{"compound": "ScMoO2(OH)2", "space_group": "Fdd2", "method": "r2SCAN+U", "net moment [μB per atom]": 0.00}